Calculated properties

SnBiSbTe4, sheet, two layers, turned 180°, Te over a deeper Te | DFT-r2SCAN (remark: doubtful) | EA 4.25 eV
BiSbTe3, sheet | r²SCAN+D3(BJ) (remark: doubtful) | EA 4.14 eV
WSeTe, sheet, two layers, parallel, Te over Se | PW91 (remark: doubtful) | EA 4.39 eV
ZrS$_2$, 2D sheet | DFT (LDA) | EA 5.59 eV
CuI, 2D sheet, parallel-stacked bilayer, I on top of I | revPBE+D3(BJ) | EA 2.67 eV
ordered GaTe$_{0.5}$Se$_{0.5}$, 2D sheet, 2L, θ = 0°, Te-over-hollow registry | r²SCAN+D3(BJ) (remark: doubtful) | EA 4.33 eV
WSTe, sheet | PBE+D3(BJ) (remark: doubtful) | EA 3.01 eV
ordered In$_{0.5}$Ga$_{0.5}$S, 2D sheet, 180°-twisted bilayer, S-on-S stacking | BLYP+D3 (remark: doubtful) | EA 4.37 eV
InS, 2D sheet, 2L, θ = 180°, S atop In | PBE+D3(BJ) | EA 4.69 eV
SnSSe, 2D sheet, bilayer, parallel stacking, Se over Sn | DFT (LDA) (remark: doubtful) | EA 5.87 eV
Al2SeS, sheet, two layers, turned 180°, Se over S | BLYP+D3 (remark: doubtful) | EA 3.51 eV
PtSe$_2$, 2D sheet, 180°-twisted bilayer, Se-on-Se stacking | PBE+D3(BJ) | EA 4.50 eV
InTe, 2D sheet, 180°-twisted bilayer, Te-on-Te stacking | optB86b-vdW | EA 4.18 eV
MoSTe, 2D sheet, 2L, θ = 180°, S atop Mo | DFT-r2SCAN (remark: doubtful) | EA 3.30 eV
WS$_2$, 2D sheet, bilayer, parallel stacking, S over W | DFT (LDA) (remark: doubtful) | EA 4.21 eV
GaS, 2D sheet | MS2 | EA 3.76 eV